When Hg_{Ga} in rhombohedral Al3GaSb3As (space group No. 160) (substitution level 1/4) is calculated with r2SCAN, the unit cell dimension a is 8.570 angstrom, the unit-cell edge length c is 10.53 angstrom, the average bond length at the dopant site (4 nearest neighbors) is 2.744 angstrom and the volume change per atom is 0.925 %.

We ran LDA on the (001) surface plane of orthorhombic NiAu6Cu5 (space group No. 71) (11.9 Å thick film) and found that its density of states within about 0.2 eV of the Fermi energy is 0.372 states/eV per atom.

We ran PBEsol on hexagonal Fe6BSiGe (space group No. 174) and found that its ρ is 7.702 g/cm3, its nearest-neighbor distance averaged over all atoms is 2.241 angstrom, its unit cell dimension a is 6.177 angstrom, its unit-cell edge length c is 2.914 angstrom, its avg. distance from Ge to its 9 NNs is 2.443 angstrom and its avg. distance from Si to its 9 NNs is 2.378 angstrom.

When NiAl12 (space group Im-3) is calculated with BEEF-vdW, the density of states within about 0.4 eV of the Fermi energy is 0.399 states/eV per atom.

When the (110) surface plane of tetragonal AgCuAl3 (space group No. 107) (5.9 Å thick film) is calculated with r2SCAN, the E_surf is 1.2 J/m².

We ran PBEsol on the (001) surface of HfTaSi (space group I4/mmm) (7.2 Å film) and found that its E_surf is 2.1 J/m².

We ran HSE06 on trigonal Al4GaB7P12 (space group No. 156) (distant dopant pair) and found that its calculated widest band gap in the vicinity of the Fermi level is 0.851 eV and its calculated energy gap between occupied and unoccupied states is 0.851 eV.

When Ta2V4FeIr (space group Pm) is calculated with r2SCAN, the bulk modulus B0 is 240 GPa.